DFT results

r2SCAN+rVV10 with HSE06 band edges predicts that Ga₂O₃(0001) [R-3c] with a Ru(10-11) [P6₃/mmc] overlayer, coincidence cell 2 (remark: this method failed a lab check: a barrier's change between two metals on one substrate) has an electron injection barrier of 1.24 eV and a hole injection barrier of 3.40 eV.
r2SCAN with HSE06 band edges predicts that Ca on Ge(110) has an electron injection barrier of 0.561 eV and a hole injection barrier of 0.0918 eV.
r2SCAN+rVV10 with HSE06 band edges gives Ag(111) on PbO(001) (litharge structure) an electron injection barrier of 0.695 eV. In experiments on Ag on PbO, the Schottky barrier for electrons is 0.95 eV (300 K, n-type).
r2SCAN+rVV10 with HSE06 band edges gives P6/mmm LaGa2(0001) on I41/amd YVO4(100) (remark: this method failed a lab check: a barrier's change between two metals on one substrate) an electron injection barrier of 0.265 eV and a hole injection barrier of 4.19 eV.
r2SCAN+rVV10 with HSE06 band edges gives SiO₂(100) [I-42d] with a NdMg₂(110) [Fd-3m] overlayer (remark: this method failed a lab check: a barrier's change between two metals on one substrate; 4f levels left out) an electron injection barrier of 2.48 eV and a hole injection barrier of 5.35 eV.
r2SCAN with HSE06 band edges gives ZrSi2 on AlAs(001) (remark: this method failed a lab check: a barrier's change between two contacts on one III–V crystal; this method failed a lab check: a barrier's change between two nitrides or other such compounds on Si or Ge) an electron injection barrier of 1.03 eV and a hole injection barrier of 0.958 eV.
r2SCAN+rVV10 with HSE06 band edges predicts that AgInS₂(110) [I-42d] with a V₃B₂(201) [P4/mbm] overlayer (remark: this method failed a lab check: a barrier's change between two metals on one substrate) has an electron injection barrier of 0.267 eV and a hole injection barrier of 1.19 eV.
r2SCAN+rVV10 with HSE06 band edges predicts that CaTe(100) [Fm-3m] with an IrO₂(110) [P4₂/mnm] overlayer (remark: this method failed a lab check: a barrier's change between two metals on one substrate) has an electron injection barrier of 1.65 eV and a hole injection barrier of 0.371 eV.
r2SCAN+rVV10 with HSE06 band edges gives P4/mmm FePt(100) on I-42d CuGaS2(110) (remark: this method failed a lab check: a barrier's change between two metals on one substrate) an electron injection barrier of 1.01 eV and a hole injection barrier of 1.18 eV.
r2SCAN+rVV10 with HSE06 band edges predicts that P4/mmm NbRu(101) on I4/mmm PbF4(001) (remark: this method failed a lab check: a barrier's change between two metals on one substrate) has an electron injection barrier of -0.0513 eV and a hole injection barrier of 3.81 eV.
r2SCAN+rVV10 with HSE06 band edges gives monolayer WSSe (Se side down) on Cu(110) (remark: this method failed a lab check: a barrier's change between two contacts, against spectra) an electron injection barrier of 0.765 eV and a hole injection barrier of 1.16 eV.
r2SCAN+rVV10 with HSE06 band edges gives NaI(100) [Fm-3m] with a Nb₃Al₂C(100) [P4₁32] overlayer (remark: this method failed a lab check: a barrier's change between two metals on one substrate) an electron injection barrier of 1.12 eV and a hole injection barrier of 3.35 eV.